Calculated properties

the reaction Ru(Me-amd)2(CO)2* + H* → Ru(Me-amd)(CO)2* + HMe-amd* on Ru(0001) precovered with 5.0 H per nm², 1.59 nm² cell, HMe-amd: N,N'-dimethylacetamidine, Me-amd: N,N'-dimethylacetamidinate by harmonic transition-state theory on RPBE//rev-vdW-DF2 (remark: the saddle has no imaginary mode on a rigid slab; the search may have missed a lower arrangement of the layer; the barrier may be too low, as DFT didn't follow the whole path; DFT didn't follow the whole path; may be too fast, as any rise to the separated fragments isn't counted) -> log10 of the forward rate constant in s⁻¹ (200 °C, per site at unit coverages) 7.8, log10 of the forward rate constant in s⁻¹ (300 °C, per site at unit coverages) 8.8, log10 of the forward rate constant in s⁻¹ (400 °C, per site at unit coverages) 9.5
B-diniobium pentoxide, Cᵢ defect, in the growth that favours it most, with chemical potentials relative to the elements of 0 eV for C by r2SCAN with HSE06 band edges (remark: a lower state may be missing; not checked against measurements) -> formation energy with Fermi level at valence band top (charge +4) -9.60 eV, formation energy with Fermi level at valence band top (charge +2) -2.40 eV, formation energy with Fermi level at valence band top (charge +1) 1.01 eV, formation energy with Fermi level at valence band top (charge 0) 4.45 eV, formation energy with Fermi level in mid gap -1.47 eV